Calculated properties

At the HSE06 level, MnZnP7 (space group P1) shows a theoretical Eg (direct) of 2.09 eV.
According to HSE06, Cs2PdTe (space group Cmcm) has a cell volume per atom of 40.1 Å3/atom.
According to r2SCAN+rVV10, ordered ZnSb0.5As0.5 (space group P2_12_12_1) has a net magnetization of 0.00 μB/atom.
According to r2SCAN with the gap of G0W0@r2SCAN, with independent particles, Ag2Cd2Ga2Te3Se3 (space group C2) (gap: G0W0, wavelength: 248, period: 100, width: 30, height: 150) has a Re(ñ) of the film at 248 nm of 2.80 and a film k at 248 nm of 1.57.